We ran transition-state theory on rev-vdW-DF2//r2SCAN+rVV10 on the reaction Si2H5* + H* → SiH2* + SiH4(g) (elimination from an adsorbed fragment; the group's SiH3 leaves with the other site's H) at neighbouring atoms of two dimers in one row (Si-Si2H5 and Si-H) on otherwise H-covered Si(001)-2×1 (2.36 nm² cell) (remark: not checked against measurements) and found that its log10[k(400 °C)/s⁻¹] is -4.3, its log10[k(600 °C)/s⁻¹] is -0.1, its log10[k(800 °C)/s⁻¹] is 2.6 and its log10[k(1000 °C)/s⁻¹] is 4.4.